First-principles data

Crystal & Space group & Case & Functional & Remark & Result & measured \\
\hline
cubic perovskite BaRuO3 & Pm-3m & +2% uniaxial strain along [111], other dimensions held & DFT-PBE & - & spin polarisation near the Fermi level -2.57 % & - \\
tetragonal calcium chloride (CaCl₂) & P4₂/mnm, tetragonal & - & WC & - & electron effective mass m* 0.91 m_0 & - \\
CdHgZnSe3 & Imm2 & -0.75% uniaxial strain along [100] & DFT-PBEsol & - & volume per atom 26 Å³ per atom & - \\
tetragonal CuBiOTe & P4/nmm, tetragonal & - & DFT (LDA) & - & DOS within ~0.2 eV of EF 0.103 states/eV per atom & - \\
Sn3PtS8 & R-3m & -0.8% biaxial strain in the (0001) plane & DFT-PBE & - & E(ε) − E(0) 1.027 meV atom⁻¹; ⟨σ∥⟩ (tension positive) -0.719 GPa & - \\
ZrNbN2 & P-6m2 & - & DFT (r2SCAN) & - & DOS within ~0.2 eV of EF 0.384 states/eV per atom; average electron speed at the Fermi level 4.170 10⁵ m/s & - \\
cubic magnesium zinc aluminum oxide (MgZnAl₄O₈) & F4̄3m, cubic & - & PBE+D4 & doubtful: it includes the strain energy of another functional's geometry & enthalpy of formation -2.9 eV per atom & - \\
bcc Ta & - & - & DFT-PBEsol & - & DOS within ~0.2 eV of EF 1.310 states/eV per atom; average electron speed at the Fermi level 6.111 10⁵ m/s; modulus of rigidity (Hill average) 71.74 GPa; E_Hill 193.1 GPa; elastic modulus C11 288.0 GPa; elastic modulus C12 168.7 GPa & shear modulus = 70 GPa, Young's modulus = 186 GPa (bulk), C11 = 267 GPa (bcc, single crystal, 298 K), C12 = 161 GPa (single crystal, 300 K) \\
rhombohedral intermetallic Zn₅Sn & R32, rhombohedral & - & PET-OMAD-S (machine-learned potential) & - & volume per atom 17 Å³ per atom & - \\
Ga4SeS3 & P3m1 & - & PBE+D3(BJ) & - & softest optical mode frequency at q = 0 (negative if unstable) 20.98 1/cm; average high-frequency dielectric constant 6.846; orientationally averaged refractive index in the long-wavelength limit 2.617 & - \\
cubic SrCaSnZrO₆ & F4̄3m, cubic & - & DFT-PBE & - & calculated minimum direct energy gap 3.956 eV & - \\
trigonal mercury zinc sulfide (HgZn₃S₄) & P3m1, trigonal & -1.5% (0001) biaxial strain & DFT-PBE & - & softest optical mode frequency at q = 0 (negative if unstable) 29.16 1/cm & - \\